Computed values

[DD-PBE0 on HSE06 geometries] alpha-alumina, vacancy on the Al sublattice neighboring the H interstitial, charge -1, spin 1/2, about C1 symmetry, nucleus: Al with 6 O at 1.82 to 1.98 Å, 1.93 Å from the atom with the most spin: ²⁷Al nuclear quadrupole coupling constant (NQCC) = 3.16 MHz, net spin within the atom's Voronoi cell = -0.007 electrons
[HSE06 on r2SCAN geometries] amorphous form of InGaZnO4, O atom (bonded to 2 In, 1 Ga and 1 Zn; 3.93 Å from the defect) at interstitial H (charge -1; as a hydroxyl; nearest metals Ga at 2.4 Å, Ga at 2.4 Å, Zn at 2.6 Å, Zn at 3.1 Å and Zn at 3.1 Å) (remark: such values missed their lab check; a learned potential made the glass; metals trap two of the electrons, and in HSE06 such forms are almost never as stable as charge +1; includes a lasting rearrangement of the glass): electric quadrupole coupling constant C_Q of the O-17 nucleus = 3.00 MHz
[HSE06 on r2SCAN+rVV10 geometries] wurtzite GaN alloyed with Mg and Hf at 16.7% and 16.7% of the cation sites, respectively, (0001) growth plane, +2% biaxial strain, disorder represented by a single quasi-random Ga32Mg8Hf8N48 supercell (remark: this method missed its lab check): calculated energy band gap (counting any defect levels) = 2.78 eV
[DFT (r2SCAN)] 3C-silicon carbide, Pb replacing Si: Bader charge of the Pb atom in charge state 0 = 1.17 e